Computed values

Ge4SeS3 (space group P-1), substitutional hafnium on the germanium site, an ordered alloy, on the 2i site with 3 S neighbours at a mean 2.44 Å / r²SCAN+rVV10 / distance from the Hf atom to its nearest neighbour, S (charge +2): 2.53 Å / displacement of the Hf atom from the lattice site (charge +2): 0.39 Å / distance from the Hf atom to its nearest neighbour, S (charge +1): 2.54 Å / displacement of the Hf atom from the lattice site (charge +1): 0.40 Å / distance from the Hf atom to its nearest neighbour, S (charge 0): 2.48 Å / displacement of the Hf atom from the lattice site (charge 0): 0.43 Å